SnSi4C5 (P3m1), neutral Si vacancy (site 4 of 4), 30-atom cell / GGA-PBEsol / mean outward shift of the defect site's first shell of neighbours: 0.246 Å / largest shift of a host atom: 0.282 Å
ordered HfS$_{0.5}$SeTe$_{0.5}$ (No. 6) / rev-vdW-DF2 / computed band gap: 0.0 eV
Zn2SSe (Pmc21), (010) surface, 20.2 Å film / PBE+D3(BJ) / electron affinity: 3.9 eV
Ga$_{3}$PAsSb (No. 8) / PET-MAD-S 1.6 (machine-learned potential) / formation energy: -0.4 eV per atom